DFT results

| compound | space group | system | functional | density of states within about 0.4 eV of the Fermi level [states/eV per atom] |
|---|---|---|---|---|
| HfTi7N8 (hafnium titanium nitride) | No. 12 | Mo_Ti (site 4 of 4), substitution level 1/21 | r2SCAN | 0.408 |